| Formula | Space group | Case | Functional | Remark | Formation energy [eV] |
|---|---|---|---|---|---|
| BST50 (BaSrTi2O6) | R3m | neutral vacant O site (6-fold site), 30-atom simulation cell, with respect to the elemental phases | RPBE | doubtful: it includes the strain energy of another functional's geometry | 5.07 |
| SnGe | R-3m | neutral antisite Sn on the Ge sublattice, Sn-rich case, periodic cell with 28 atoms | DFT-PBE | - | 0.13 |
| Zr3CN | R-3 | neutral C self-interstitial, 30-atom simulation cell, with respect to the elemental phases | DFT-PBEsol | - | -1.49 |
| WN | P63/mmc | neutral W vacancy (site 2 of 2), 32-atom cell, W-rich | PET-OMAD-S (machine-learned potential) | - | -1.56 |
| InAl5As6 | P1 | neutral vacant As site (site 2 of 6), 24-atom simulation cell, with respect to the elemental phases | DFT-r2SCAN | - | 3.08 |
| CdInAlS4 | - | neutral antisite In on the S sublattice (next to 3 Al) in a sheet, 28-atom simulation cell, with respect to the elemental phases | DFT-PBE | - | 4.00 |
| Sr2HfTiO6 | I4/m | neutral antisite Ti on the Hf sublattice, 40-atom simulation cell, with respect to the elemental phases | MACE-MPA-0 (machine-learned potential) | - | 1.27 |
| FePCl | Pmn21 | neutral Fe interstitial, 24-atom cell, from the pure elements | DFT-PBE | - | 0.41 |
| HfTi3N4 | R-3m | neutral vacant Ti site (site 2 of 2), 32-atom simulation cell, with respect to the elemental phases | PET-MAD-S 1.6 (machine-learned potential) | - | 2.99 |
| InGaPAs | Pmm2 | neutral antisite P on the As sublattice, 32-atom simulation cell, with respect to the elemental phases | MACE-MPA-0 (machine-learned potential) | - | -0.08 |
| MgZnO2 | P3m1 | neutral vacant O site (next to 1 Mg and 3 Zn), -4.5% biaxial (0001) strain, 36-atom supercell, elemental reference states | DFT-PBEsol | - | 3.93 |
| Hg2Zn2S3Se | P3m1 | neutral Zn vacancy (site 2 of 2), 32-atom cell, from the pure elements | SevenNet-0 (machine-learned potential) | - | 2.90 |
| ScAl3O6 | Cm | neutral Al vacancy (site 2 of 3), 30-atom cell, from the pure elements | MACE-MPA-0 (machine-learned potential) | - | 10.92 |
| TiVO4 | Cmmm | neutral vacant Ti site, 24-atom simulation cell, with respect to the elemental phases | WC | doubtful: it includes the strain energy of another functional's geometry | 8.07 |
| PbCdSnTe3 | P3m1 | neutral Pb interstitial, 24-atom cell, from the pure elements | rev-vdW-DF2 | doubtful: it includes the strain energy of another functional's geometry | 1.28 |
| SnSi3O8 | Cmmm | neutral vacant O site (next to 1 O, 2 Si and 1 Sn), 24-atom simulation cell, with respect to the elemental phases | MACE-MPA-0 (machine-learned potential) | - | 4.04 |
| PtPdSi | Amm2 | neutral antisite Pd on the Si sublattice (next to 4 Pd and 5 Pt), 36-atom simulation cell, with respect to the elemental phases | SevenNet-l3i5 (machine-learned potential) | - | 1.79 |
| alpha-quartz germanium dioxide | P3221 | neutral vacant Ge site, Ge-rich case, periodic cell with 27 atoms | DFT-PBEsol | - | 11.92 |
| sodium perrhenate (NaReO4) | C2/c | neutral H in an interstitial position, 24-atom simulation cell, with respect to the elemental phases | DFT-r2SCAN | doubtful | 0.81 |
| shandite-type Pd3Pb2S2 | - | neutral vacant Pb site (8-fold site), 28-atom simulation cell, with respect to the elemental phases | DFT-PBE | doubtful: it includes the strain energy of another functional's geometry | 1.54 |
| InGa2AlAs4 | R3m | neutral Ga self-interstitial, 32-atom simulation cell, with respect to the elemental phases | DFT-PBE | doubtful | 2.20 |
| SiO2 | P6322 | neutral Si vacancy, 36-atom cell, O-rich | DFT-r2SCAN | doubtful: it includes the strain energy of another functional's geometry | 8.47 |
| Sb4Se3Te3 | P-1 | neutral vacant Te site (6-fold site), 30-atom simulation cell, with respect to the elemental phases | optB86b-vdW | doubtful: it includes the strain energy of another functional's geometry | 1.64 |
| RuCu2Al6 | P-3m1 | neutral vacant Ru site, 36-atom simulation cell, with respect to the elemental phases | DFT-PBE | - | 1.38 |
| ZrSn2GeO8 | I-4 | neutral vacant Sn site (4-fold site), 24-atom simulation cell, with respect to the elemental phases | MACE-MPA-0+D3(BJ) (machine-learned potential) | - | 10.64 |
| β-copper(I) iodide | P63mc | neutral I self-interstitial, I-rich case, periodic cell with 36 atoms | DFT-PBEsol | - | 2.17 |
| HfTiN2 | P-6m2 | neutral antisite Ti on the Hf sublattice, 36-atom simulation cell, with respect to the elemental phases | PET-MAD-S 1.6 (machine-learned potential) | - | -0.01 |
| cadmium sulfide (CdS) | R3m | neutral vacant S site, biaxially strained by -0.75% in the (111) plane, supercell of 32 atoms, cadmium-rich | DFT-PBEsol | - | 1.41 |
| Cd3ZnSe2Te2 | P3m1 | neutral antisite Te on the Se sublattice (next to 3 Cd and 1 Zn), 32-atom simulation cell, with respect to the elemental phases | DFT-PBE | - | 0.46 |
| zinc metasilicate (ZnSiO3) | R32 | neutral vacant Zn site, 40-atom simulation cell, with respect to the elemental phases | MACE-MPA-0+D3(BJ) (machine-learned potential) | - | 3.73 |
| B2 PdAl | Pm-3m | neutral Pd vacancy, 32-atom cell, Al-rich | PET-OMat-S (machine-learned potential) | - | -0.03 |
| ScNbB2 | Pmc21 | neutral Sc-on-Nb antisite, 32-atom cell, from the pure elements | DFT-PBE | - | 0.51 |